Compound	Method	Remark	Result
cubic Al(100) on orthorhombic Sr<sub>3</sub>P<sub>4</sub>(110)	r2SCAN+rVV10	this method failed a lab check: work of separation	work of separation 0.96 J/m2
Fm-3m Ir(110) on Pnma SrIn2O4(001)	r2SCAN+rVV10	this method failed a lab check: work of separation	work of separation 2.10 J/m2
tetragonal RuO<sub>2</sub>(101) on hexagonal Ti<sub>3</sub>Se<sub>4</sub>(11-20)	r2SCAN+rVV10	-	work of separation 1.90 J/m2; smallest cross-interface atomic separation 1.80 Å; Φ(RuO<sub>2</sub>) − Φ(Ti<sub>3</sub>Se<sub>4</sub>) 0.89 eV
P-6m2 WC(11-20) on P-3m1 ZrS2(0001)	r2SCAN+rVV10	this method failed a lab check: work of separation	work of separation 1.24 J/m2
cubic Ti<sub>3</sub>InN(100) on cubic ScSb(100)	r2SCAN+rVV10	-	work of separation 2.88 J/m2; smallest cross-interface atomic separation 2.23 Å; Φ(Ti<sub>3</sub>InN) − Φ(ScSb) -0.69 eV
rhombohedral Sb(0001) on tetragonal TaP(103)	r2SCAN+rVV10	-	work of separation 0.84 J/m2; smallest cross-interface atomic separation 2.67 Å; Φ(Sb) − Φ(TaP) -0.77 eV
cubic LuPd(100) on cubic HfMo<sub>2</sub>(100)	r2SCAN+rVV10	-	work of separation 3.65 J/m2; smallest cross-interface atomic separation 2.55 Å; Φ(LuPd) − Φ(HfMo<sub>2</sub>) 0.84 eV
I4/m Nb5Te4(100) on P-4m2 InGaSb2(112) [zincblende (110)]	r2SCAN+rVV10	this method failed a lab check: work of separation	work of separation 0.35 J/m2